Compound	Symmetry	Case	Method	Band gap used in the calculation (HSE06 with spin-orbit coupling) [eV]
LiBC₄N₄	No. 215	-	r2SCAN's bands fitted to HSE06's (with spin-orbit coupling)	8.02
AgMg₂GaTe₄	No. 121	-	r2SCAN's bands fitted to HSE06's (with spin-orbit coupling)	1.91
AgAlSnSe4	I-4	-	r2SCAN's bands fitted to HSE06's (with spin-orbit coupling)	2.01
Ag₂BeSnS₄	No. 121	-	r2SCAN's bands fitted to HSE06's (with spin-orbit coupling)	1.45
RbZn(SO₄)Cl	No. 14	-	r2SCAN's bands fitted to HSE06's (with spin-orbit coupling)	6.54
ilmenite-type CuVO3	R-3	-	r2SCAN's bands fitted to HSE06's (with spin-orbit coupling)	1.43
CuGaSnSe₄	No. 82	-	r2SCAN's bands fitted to HSE06's (with spin-orbit coupling)	1.48
AgCd₂AlS₄	No. 121	-	r2SCAN's bands fitted to HSE06's (with spin-orbit coupling)	2.47
AgBi₂Se₃Cl	No. 11	-	r2SCAN's bands fitted to HSE06's (with spin-orbit coupling)	0.81
GeS₂	No. 122	-	r2SCAN's bands fitted to HSE06's (with spin-orbit coupling)	3.69
wurtz-stannite Cu₂ZnSiS₄	-	-	r2SCAN's bands fitted to HSE06's (with spin-orbit coupling)	2.67
Ge₄Te₃Se	No. 160	-	r2SCAN's bands fitted to HSE06's (with spin-orbit coupling)	0.42
kesterite Cu₂ZnSiTe₄	-	temperature: 600, bands: hse06, carriers: electrons, doping: 19	r2SCAN's bands fitted to HSE06's (with spin-orbit coupling)	1.08
chalcopyrite ZnSiAs₂	-	-	r2SCAN's bands fitted to HSE06's (with spin-orbit coupling)	1.63
Li2SiSe3	Cmc21	-	r2SCAN's bands fitted to HSE06's (with spin-orbit coupling)	3.22
Ag3TaS4	P-43m	-	r2SCAN's bands fitted to HSE06's (with spin-orbit coupling)	2.70